Crystal  Space group  System  Functional  Remark  Result
wurtzite AlN  P63mc  Tc on Al's site, charge +1, spin 1/2, about Cs symmetry, nucleus: Al with 4 N at 1.86 to 1.92 Å, 3.14 Å from the atom with the most spin, mean of 2 alike  HSE  -  ²⁷Al nuclear quadrupole coupling constant (NQCC) 5.33 MHz; η 0.53; atomic spin population (Voronoi partitioning) 0.004 electrons; integrated s spin density inside the atomic PAW sphere 0.001 electrons; atomic p spin population ρp (PAW sphere) 0.002 electrons; d-orbital spin population in the atom's PAW sphere 0.001 electrons
α-Al₂O₃  -  Y–F defect pair (Y_Al–F_O), charge 0, spin 1/2, about C1 symmetry, nucleus: Al with 5 O at 1.78 to 2.11 Å, 2.73 Å from the atom with the most spin  PBEsol on HSE06 geometries  this charge is never the stable one  ²⁷Al nuclear quadrupole coupling constant (NQCC) -11.4 MHz; atomic spin population (Voronoi partitioning) 0.277 electrons